According to r²SCAN, VN [Fm-3m] (tensile loading in the [111] direction, uniaxial stress state) (remark: in r2SCAN the structure is unstable, or nearly so, even before it's strained) has a d_min(V–N) at peak stress (neighbor pairs of the unstrained lattice) of 2.33 Å and a max. V-N interatomic distance at max. stress (zero-strain neighbor list) of 2.33 Å.